First-principles data

At the r2SCAN, against HSE06's band edges level, Co incorporated on the Cu sublattice in Cu<sub>2</sub>GeS<sub>2</sub>Te (Imm2, #44) shows a donor CTL below the CB minimum of 0.54 eV, an ionisation energy of the defect's deepest level with respect to the closer band edge of 0.46 eV, a photon energy ħω_max at the maximum of the defect emission band of 0.43 eV and a defect capture barrier E<sub>b</sub> (classical) of 0.40 eV.
At the r2SCAN, against HSE06's band edges level, a N self-interstitial in o-trizirconium tetranitride shows a donor CTL below the CB minimum of 0.94 eV, a defect acceptor level above the valence band edge of 1.05 eV and an ionisation energy of the defect's deepest level with respect to the closer band edge of 0.94 eV.
According to r2SCAN+rVV10, against HSE06's band edges, Ta incorporated on the Sb sublattice in AsS<sub>6</sub>Sb<sub>3</sub> (Pmc2<sub>1</sub>, #26) has a donor CTL below the CB minimum of 0.33 eV and a defect acceptor level above the valence band edge of 1.12 eV.
According to r2SCAN, against HSE06's band edges, the Ag interstitial in La<sub>4</sub>O<sub>12</sub>Ti<sub>3</sub> (R-3, #148) has a donor CTL below the CB minimum of 0.95 eV and an ionisation energy of the defect's deepest level with respect to the closer band edge of 1.20 eV.
According to r2SCAN, against HSE06's band edges, the H interstitial in Al<sub>2</sub>O<sub>7</sub>Si<sub>2</sub> (C2/c, #15) has a donor CTL below the CB minimum of 2.19 eV, an ionisation energy of the defect's deepest level with respect to the closer band edge of 2.19 eV, a defect acceptor level above the valence band edge of 5.00 eV and an E<sub>f</sub>(H_i⁺) at the VBM referenced to H<sub>2</sub>(g) of -2.23 eV.
At the a hydrogen-like model (on r2SCAN's band mass) level, the Al interstitial in α-PbO2-type tin(IV) oxide (Pbcn, #60) (remark: a hydrogen-like estimate) shows a donor CTL below the CB minimum of 0.02 eV and an ionisation energy of the defect's deepest level with respect to the closer band edge of 0.19 eV.
According to r2SCAN, against HSE06's band edges, Cr incorporated on the Si sublattice in α-quartz silicon(IV) oxide has a donor CTL below the CB minimum of 5.67 eV, a defect acceptor level above the valence band edge of 5.07 eV and an ionisation energy of the defect's deepest level with respect to the closer band edge of 2.71 eV.
According to r2SCAN, against HSE06's band edges, Ir on V's site in scheelite-type YVO4 (I41/a) has a donor CTL below the CB minimum of 2.29 eV, a defect acceptor level above the valence band edge of 3.17 eV and an ionisation energy of the defect's deepest level with respect to the closer band edge of 2.11 eV.
According to a hydrogen-like model (on r2SCAN+rVV10's band mass), interstitial Na in AgGaTeSe (I212121) (remark: a hydrogen-like estimate) has a donor CTL below the CB minimum of 0.01 eV and an ionisation energy of the defect's deepest level with respect to the closer band edge of 0.01 eV.
At the r2SCAN, against HSE06's band edges level, Fe on Al's site in Al2SnO5 (Cmcm) shows a donor CTL below the CB minimum of 3.22 eV, an ionisation energy of the defect's deepest level with respect to the closer band edge of 1.88 eV and a defect acceptor level above the valence band edge of 4.33 eV.
According to r2SCAN, against HSE06's band edges, Mn incorporated on the Sn sublattice in N<sub>4</sub>SiSnZn<sub>2</sub> (Pmn2<sub>1</sub>, #31) has a donor CTL below the CB minimum of 1.41 eV, a defect acceptor level above the valence band edge of 1.73 eV and an ionisation energy of the defect's deepest level with respect to the closer band edge of 1.14 eV.
According to r2SCAN+rVV10, against HSE06's band edges, Bi incorporated on the Ge sublattice in Ag<sub>2</sub>GeHgS<sub>2</sub>Te<sub>2</sub> (C2, #5) has a donor CTL below the CB minimum of 0.39 eV, a defect acceptor level above the valence band edge of 0.61 eV, an ionisation energy of the defect's deepest level with respect to the closer band edge of 0.39 eV, a photon energy ħω_max at the maximum of the defect emission band of 0.09 eV and a defect capture barrier E<sub>b</sub> (classical) of 0.01 eV.
According to a hydrogen-like model (on r2SCAN+rVV10's band mass), the Ga interstitial in stannite CdCu<sub>2</sub>GeTe<sub>4</sub> (remark: a hydrogen-like estimate) has a donor CTL below the CB minimum of 0.02 eV and an ionisation energy of the defect's deepest level with respect to the closer band edge of 0.02 eV.
At the r2SCAN, against HSE06's band edges level, the Cl interstitial in BaO<sub>3</sub>Zn<sub>2</sub> (Immm, #71) shows a donor CTL below the CB minimum of 1.64 eV, a defect acceptor level above the valence band edge of 1.52 eV and an ionisation energy of the defect's deepest level with respect to the closer band edge of 1.52 eV.
At the r2SCAN, against HSE06's band edges level, interstitial Ni in Hf7SiO16 (P1) shows a donor CTL below the CB minimum of 1.78 eV and an ionisation energy of the defect's deepest level with respect to the closer band edge of 3.01 eV.
According to r2SCAN, against HSE06's band edges, the H interstitial in α-Al<sub>4</sub>C<sub>4</sub>Si has a donor CTL below the CB minimum of 0.71 eV, an ionisation energy of the defect's deepest level with respect to the closer band edge of 0.71 eV, a defect acceptor level above the valence band edge of 1.22 eV and a formation energy of H_i⁺ at the VBM of 0.28 eV.